[rev-vdW-DF2] AlInSi₂S₆ (P312, trigonal): bulk modulus = 38 GPa
[DFT-LDA] lithium hexafluoroantimonate (R3̄, rhombohedral), (101̄0) slab, 4.5 Å thick layer: electron affinity = 6.18 eV
[r2SCAN+SOC] Ca₅ZnPb₃ (P6₃/mcm, hexagonal), (101̄0) slab, 8.1 Å thick layer: work function = 3.91 eV
[PET-OMat-S (machine-learned potential)] Ru4Ni (Immm), (010) surface, 7.4 Å film: surface energy = 2.86 J/m2